Computed values

Q: What does HSE06-D3(BJ) give for the band of the Se-H stretch of SeH bonded to Hf (one mode per cell) at the reacting site after the step O-HfCl3* + H2Se → O-HfCl2(SeH)* + HCl (earlier: HfCl4 binds at O-H and loses Cl as HCl) on (101)-oriented alpha-cristobalite SiO2 with 4.9 Q3 Si-OH surface sites per nm² (cell covering 1.6 square nanometres) (remark: not checked against measurements; the product may have lower forms)?
A: The IR band intensity per simulation cell (electric field along the surface normal) is 2.9 km/mol.

Task: estimate the GGA-PBEsol result for the band of the N-H stretch of hydrogen-bonded NH2 bonded to Hf and Si (one mode per cell) at the reacting site before the step N-HfCl3* + NH3 → N-HfCl2(NH2)* + HCl (earlier: HfCl4 binds at N-H and loses Cl as HCl) on β-Si3N4(0001) with 6.0 NH2/nm² and 6.0 NH/nm² (cell covering 1.5 square nanometres) (remark: not checked against measurements; rough, from few k-points).
Answer: in-plane IR intensity per cell (x + y) 170 km/mol